Simulation summary

Calculations on a neutral Ti vacancy (next to 1 C and 3 N) in Ti8C2N3 (#12) (26-atom cell) with GGA-PBEsol yield a density of electronic states g(E) within roughly 0.4 eV on either side of the Fermi level of 0.479 states/eV per atom.
With PET-OMAD-S (machine-learned potential), we obtain for VMo4Ir5(110) (#123) (5.8 Å film) a γ_surf of 3.36 J/m2.
Calculations on a thin (100)-oriented layer of SrMnRhGe2 (about 8 Å thick) with r²SCAN yield a net magnetic moment μ of 0.74 Bohr magnetons per atom.
Calculations on TaAg5Pt3 (#44) with EAM (force field) yield a Debye temperature (elastic) of 182.4 K.
With GGA-PBEsol, we obtain for the (001) surface of La8PdSn2 (C2/m) (12.9 Å film) a γ_surf of 0.90 J/m2.
With r2SCAN+SOC, we obtain for ordered Cd0.4Zn0.6S(100) (#5) (17.6 Å film) an E_vac − E_CBM of 4.36 eV.
With BLYP, we obtain for the (100) surface of ScRhAu2 (I-4m2) (6.1 Å film) a density of electronic states g(E) within roughly 0.2 eV on either side of the Fermi level of 0.587 states/eV per atom.
With r²SCAN, we obtain for CaFePN(100) (#129) (5.4 Å film) a density of electronic states g(E) within roughly 0.2 eV on either side of the Fermi level of 0.156 states/eV per atom, a spin polarization around the Fermi energy of 32.13 % and a largest on-site spin moment of 1.959 Bohr magnetons.
With LDA, we obtain for a neutral Sb-on-As antisite in ordered GaAs0.25Sb0.75 (#115) (32-atom cell, from the pure elements) (remark: doubtful: it includes the strain energy of another functional's geometry) an E_form of 0.11 eV.
With HSE, we obtain for As substituting for Te in ZnGaAlSe3Te (P1) (1 in 5) a computed max. energy gap near EF of 1.298 eV, a computed highest occupied to lowest unoccupied eigenvalue gap of 1.298 eV, a net magnetic moment of the simulation cell (spin only) of 1 Bohr magnetons and a largest on-site spin moment of 0.430 Bohr magnetons.
Calculations on the (10-10) surface of MgCeCu2 (P63/mmc) (3.9 Å film) with GGA-PBEsol yield a density of electronic states g(E) within roughly 0.2 eV on either side of the Fermi level of 6.864 states/eV per atom.
With rMS-RPBEl, we obtain for a (10-11) slab of In2Se (indium(I) selenide) (#164) (8.9 Å film) (remark: doubtful: it includes the strain energy of another functional's geometry) a γ_surf of 0.21 J/m2.
With GGA-PBEsol, we obtain for a neutral Ge-on-Pt antisite (site 2 of 5) in Mg3Pt12Ge (#123) (32-atom cell) a density of electronic states g(E) within roughly 0.4 eV on either side of the Fermi level of 0.636 states/eV per atom.
Calculations on a Cr-for-B substitution (site 2 of 4) in beta-B3Si (1 in 24) with PBEsol+DMFT yield a maximum dynamically screened moment of a d shell in the paramagnetic state of 2.968 Bohr magnetons and a largest equal-time local magnetic moment of any d shell of 3.252 Bohr magnetons.
Calculations on Fe5Co4Ni (#83) with LDA yield a density of electronic states g(E) within roughly 0.4 eV on either side of the Fermi level of 1.144 states/eV per atom, a spin polarization around the Fermi energy of -66.09 % and a largest on-site spin moment of 2.608 Bohr magnetons.
With GGA-PBEsol, we obtain for a neutral Pd vacancy in MgLa2Pd2 (#127) (30-atom cell) a density of electronic states g(E) within roughly 0.4 eV on either side of the Fermi level of 0.733 states/eV per atom.
Calculations on FePdNi(100) (#107) (5.2 Å film) with GGA-PBEsol yield a density of electronic states g(E) within roughly 0.2 eV on either side of the Fermi level of 1.074 states/eV per atom and a spin polarization around the Fermi energy of -69.10 %.
With HSE12, we obtain for Ti2CoPd (#65) a computed energy band gap of 0.00 eV.
With HSE, we obtain for a Sb-for-Bi substitution in Pt5InBi (#123) (1 in 4) an energy of substitution of -0.97 eV.
With HSE06+D3, we obtain for a 2D sheet of Y2CBr2 (#166) (1 layer) an E_vac − E_CBM of 4.55 eV.
With SCAN+rVV10, we obtain for a neutral In vacancy (4-fold site) in In4SnO8 (C2/m) (26-atom cell) a net magnetic moment of the simulation cell (spin only) of 3 Bohr magnetons and a largest on-site spin moment of 0.739 Bohr magnetons.
With HSEsol, we obtain for ordered Ga1.5Al1.5BP4 (#160) a computed max. energy gap near EF of 1.491 eV and a computed highest occupied to lowest unoccupied eigenvalue gap of 1.491 eV.
With r2SCAN+D3(BJ), we obtain for WSe6ICl6 (#2) a density of electronic states g(E) within roughly 0.4 eV on either side of the Fermi level of 0.547 states/eV per atom.
Calculations on a Bi-for-Hg substitution in ordered Hg0.25Zn0.75Se (#31) (1 in 4) with r²SCAN yield a lattice parameter a of 8.235 angstrom, a cell parameter along the b axis of 7.140 angstrom, a cell length c of 6.740 angstrom, an average distance from the dopant site to its 4 nearest neighbors of 2.898 angstrom and a volume change per atom of 2.127 %.
With HSE, we obtain for K5H4F(100) (#71) (7.8 Å film) a computed Eg (direct) of 3.689 eV.
With MACE-MPA-0 (machine-learned potential), we obtain for Co4NiIn5 (#123) an atomic volume of 15.3 Å^3/atom.
Calculations on CaNiCN(100) (#129) (5.1 Å film) with TM yield a WF of 3.09 eV.
With GGA-PBEsol, we obtain for the (010) surface of SrHOI (Pnma) (10.5 Å film) an E_vac − E_CBM of 1.76 eV.
Calculations on Ti6WO12 (#148) with r²SCAN yield a largest on-site spin moment of 1.156 Bohr magnetons.
Calculations on a neutral La vacancy in La2Au3AgAl4 (P-4m2) (30-atom cell, from the pure elements) with HSE (remark: doubtful: it includes the strain energy of another functional's geometry) yield an E_form of 4.34 eV.
With HSE, we obtain for a substitutional Al atom (site 1 of 2) in 2H graphite (carbon) (1 in 48) (remark: doubtful: it includes the strain energy of another functional's geometry) an energy of substitution of 7.57 eV.
Calculations on Al2Ga3N3As2 (#5) with PET-MAD-S 1.6 (machine-learned potential) yield a GH of 72.33 GPa, a polycrystalline Young's modulus (Hill) of 181.1 GPa, a highest zone-center phonon frequency of the computed cell of 632.5 cm-1, an energy of mixing ΔE_mix (reference states: Ga5N3As2 and Al5N3As2, both in space group C2) of 17.49 meV atom⁻¹, a ν (Hill average) of 0.252 and a theoretical Vickers hardness (Hv, empirical model) of 10.92 GPa.